First-principles data

PBE0-D3(BJ)//ωB97X-D3(BJ) gives the gas-phase dissociative electron attachment e⁻ + Mo(EtCp)2H2 → Mo(EtCp)H2⁻ + EtCp (remark: not checked against measurements; the double hybrid and the other functionals disagree; a ground state's spin is unsure) a thermochemical threshold Eth(0 K) of 3.84 eV.

B2GP-PLYP-D3(BJ)//ωB97X-D3(BJ) gives the gas-phase ion-pair dissociation e⁻ + TiH2F2 → TiH2F⁺ (rearranged) + F⁻ + e⁻ (remark: not checked against measurements) a thermochemical threshold Eth(0 K) of 10.20 eV.

r2SCAN-D4//ωB97X-D3(BJ) predicts that the gas-phase dissociative ionization e⁻ + RhMeF2 → RhMeF⁺ + F + 2 e⁻ (remark: not checked against measurements) has a thermochemical threshold Eth(0 K) of 13.10 eV.

B2GP-PLYP-D3(BJ)//ωB97X-D3(BJ) gives the gas-phase ion-pair dissociation e⁻ + CHF2CN → CF2CN⁺ + H⁻ + e⁻ (parent molecule: difluoroacetonitrile) (remark: not checked against measurements) a thermochemical threshold Eth(0 K) of 12.98 eV.

CCSD(T)//ωB97X-D3(BJ) predicts that e + RuClBr2 → Cl + RuBr2+ + 2e (dissociative ionization, gas phase) (remark: not checked against measurements; a ground state's spin is unsure) has a thermochemical threshold Eth(0 K) of 11.81 eV.

CCSD(T)//ωB97X-D3(BJ) gives the gas-phase dissociative electron attachment e⁻ + SiEt2Cl → SiEt2 + Cl⁻ (remark: not checked against measurements) a thermochemical threshold Eth(0 K) of 0.22 eV.

CCSD(T)//ωB97X-D3(BJ) gives the gas-phase dissociative ionization e⁻ + HfCl2(OMe) → HfCl(OMe)⁺ + Cl + 2 e⁻ (remark: not checked against measurements) a thermochemical threshold Eth(0 K) of 11.99 eV.

ωB97M-V//ωB97X-D3(BJ) predicts that the gas-phase dissociative electron attachment e⁻ + Zr(MeCp)Me → ZrMe⁻ + MeCp (remark: not checked against measurements) has a thermochemical threshold Eth(0 K) of 3.81 eV.

PBE0-D3(BJ)//ωB97X-D3(BJ) predicts that the gas-phase ion-pair formation e⁻ + InH2Me → InH2⁺ + CH3⁻ + e⁻ (remark: not checked against measurements) has a thermochemical threshold Eth(0 K) of 9.41 eV.

ωB97M-V//ωB97X-D3(BJ) gives the gas-phase dissociative electron attachment e⁻ + Rh(allyl)(CO)3 → Rh(allyl)(CO)2⁻ + CO (remark: not checked against measurements) a thermochemical threshold Eth(0 K) of 0.03 eV.

PBE0-D3(BJ)//ωB97X-D3(BJ) predicts that the gas-phase dissociative ionization e⁻ + Ru(EtCp)Et(CO) → Ru(EtCp)Et + CO⁺ + 2 e⁻ (remark: not checked against measurements) has a thermochemical threshold Eth(0 K) of 16.35 eV.

r2SCAN-D4//ωB97X-D3(BJ) predicts that the gas-phase ion-pair formation e⁻ + BF3(NHMe2) → BF2(NHMe2)⁺ + F⁻ + e⁻ (remark: not checked against measurements) has a thermochemical threshold Eth(0 K) of 9.00 eV.